[WC] tetragonal InPbTeF (P4/nmm, tetragonal) (remark: doubtful: it includes the strain energy of another functional's geometry): heat of formation = -0.87 eV/atom
[MACE-MPA-0 (machine-learned potential)] Cu5Zn2Al (I4/mmm) (remark: without LO-TO splitting): top zone-centre optical mode = 276 cm^-1
[LDA (VWN)] Mg2TiVIr2Zn2 (P-4m2): electronic DOS in a window of about ±0.2 eV centered on the Fermi energy = 0.714 states/eV per atom
[DFT (r2SCAN)] monoclinic H4CrO2Cl2 (C2/m, monoclinic), magnetic ordering: UUD: calculated band gap = 1.53 eV